Calculated properties

TiSn3S8 in P3m1 / rev-vdW-DF2 (remark: doubtful) / CBM effective mass: 0.99 m0
In2Si2O7 in Fd-3m, at 5 GPa / r2SCAN meta-GGA / CBM effective mass: 0.31 m0
tetragonal Tl2NbO3F in I4mm, -1% [100] uniaxial strain / DFT (PBEsol) (remark: doubtful) / CBM effective mass: 0.44 m0
tetragonal Na2BaIrO4 in I-4m2 / r2SCAN meta-GGA (remark: doubtful) / CBM effective mass: 3.71 m0